{"formula": "H2 O6 P2 Rb1 V1", "sg": "No. 36", "xc": "r2SCAN+U", "maximum phonon wavenumber [cm^-1]": 2556, "average phonon frequency ⟨ω⟩ [cm^-1]": 615, "Θ_D from the first moment of the phonon DOS [K]": 1179, "largest phonon band gap [cm^-1]": 1259, "zero-point vibrational energy (ZPVE) [meV per atom]": 114.3, "mass-specific isochoric heat capacity at 298 K [J/g·K]": 0.612}